DFT results

* ZrTi2N3 (P-3m1), +1.5% uniaxial strain along [0001]: GGA-PBE volume 10.5 Å³/atom